When the point defect S_O in monoclinic HfO2 (space group P21/c, no. 14) (on the O site with 3 Hf neighbours at a mean 2.08 Å, net spin 1 μB at charge +3 and 0 μB at charge +2) is calculated with HISS (remark: it has rearranged away from the named sites; one charge is never the lowest (negative U); the host also self-traps holes; such values missed their lab check), the vertical hole photoionization energy of the defect in charge state +3 is 3.03 eV.